Simulation summary

With r2SCAN+SOC, we obtain for a neutral vacant rhodium site ($\mathrm{Va_{Rh}}$) (4-fold site) in Rh$_6$SrSbAs$_3$ (space group P$\bar{6}$m2, No. 187) (33-atom supercell, elemental reference states) (remark: doubtful: it includes the strain energy of another functional's geometry) a formation energy of 0.6 eV.

Calculations on a neutral Ti vacancy in HfTiP (space group P31m) (27-atom cell, from the pure elements) with HSE06 (remark: doubtful: it includes the strain energy of another functional's geometry) yield a formation energy of 1.5 eV.

Calculations on a neutral vacant selenium site ($\mathrm{Va_{Se}}$) (site 4 of 5) in ordered Sn$_{0.125}$Ge$_{0.875}$Se$_{0.875}$Te$_{0.125}$ (space group Pmm2, No. 25) (32-atom supercell, elemental reference states) with PET-OMAD-S (machine-learned potential) (remark: doubtful: the cells may differ in a second way, such as a distortion that only some of them made, so their differences needn't come from the stated change) yield a formation energy of 1.6 eV.

Calculations on a neutral vacant niobium site ($\mathrm{Va_{Nb}}$) (next to 4 Nb and 4 Ti) in Nb$_3$Ti (space group Fm$\bar{3}$m, No. 225) (32-atom supercell, Ti-rich conditions) with rev-vdW-DF2 (remark: doubtful: it includes the strain energy of another functional's geometry) yield a formation energy of 2.4 eV.

Calculations on a neutral vacant tellurium site ($\mathrm{Va_{Te}}$) (5-fold site) in ZnCaBaTe$_3$ (space group Cmcm, No. 63) (36-atom supercell, elemental reference states) with PET-OMat-S+D3(BJ) (machine-learned potential) yield a formation energy of 2.6 eV.

Calculations on a neutral vacant tungsten site ($\mathrm{Va_{W}}$) (next to 4 S and 2 Te) in a sheet of W$_2$NbS$_5$Te (27-atom supercell, elemental reference states) with PBEsol yield a formation energy of 4.5 eV.

Calculations on a neutral vacant tellurium site ($\mathrm{Va_{Te}}$) (next to 2 Cd and 2 Zn) in ordered Cd$_{0.75}$Zn$_{0.25}$Se$_{0.5}$Te$_{0.5}$ (space group Pmm2, No. 25) (32-atom supercell, elemental reference states) with r2SCAN yield a formation energy of 2.7 eV.

Calculations on a neutral I-on-Br antisite in Ga2Te2BrI (space group Cm) (36-atom cell, from the pure elements) with r2SCAN+D4 yield a formation energy of 0.4 eV.

With vdW-DF3-opt2, we obtain for a neutral Ge vacancy (4-fold site) in Ba2Pt4NiGe3 (space group P-4m2) (30-atom cell, from the pure elements) (remark: doubtful: it includes the strain energy of another functional's geometry) a formation energy of 1.7 eV.

With BEEF-vdW, we obtain for a neutral chromium antisite on the niobium site ($\mathrm{Cr_{Nb}}$) in CrMoNb$_2$N$_4$ (space group C2/m, No. 12) (32-atom supercell, elemental reference states) (remark: doubtful: it includes the strain energy of another functional's geometry) a formation energy of 1.5 eV.

Calculations on a neutral vacant chromium site ($\mathrm{Va_{Cr}}$) in CrRb$_3$H$_6$ (space group Fm$\bar{3}$m, No. 225) (40-atom supercell, elemental reference states) with LDA (remark: doubtful: it includes the strain energy of another functional's geometry) yield a formation energy of 1.8 eV.

Calculations on a neutral vacant silver site ($\mathrm{Va_{Ag}}$) (3-fold site) in PtAg$_3$F$_7$ (space group Cm, No. 8) (33-atom supercell, elemental reference states) with PBEsol yield a formation energy of 0.7 eV.

With AM05, we obtain for a neutral silver antisite on the platinum site ($\mathrm{Ag_{Pt}}$) in Sn$_4$AgPt$_2$ (space group R$\bar{3}$m, No. 166) (28-atom supercell, elemental reference states) (remark: doubtful: it includes the strain energy of another functional's geometry) a formation energy of 1.6 eV.

With PBEsol, we obtain for a neutral vacant aluminum site ($\mathrm{Va_{Al}}$) in Al$_2$V$_6$C (space group Immm, No. 71) (36-atom supercell, elemental reference states) a formation energy of 3.8 eV.

With HSE06, we obtain for a neutral magnesium antisite on the yttrium site ($\mathrm{Mg_{Y}}$) in AuYMg$_2$ (space group F$\bar{4}$3m, No. 216) (32-atom supercell, elemental reference states) (remark: doubtful: it includes the strain energy of another functional's geometry) a formation energy of 1.2 eV.

With HSE06, we obtain for a neutral aluminum antisite on the yttrium site ($\mathrm{Al_{Y}}$) in Al$_8$NiY$_2$ (space group P4/mmm, No. 123) (33-atom supercell, elemental reference states) (remark: doubtful: it includes the strain energy of another functional's geometry) a formation energy of 2.9 eV.